{"formula": "Hf2Ir2Co2ZnIn", "sg": "P-4m2", "xc": "PET-OMat-S (machine-learned potential)", "energy of mixing from HfIrCoIn and HfIrCoZn in the F-43m structure [meV/atom]": 8.017}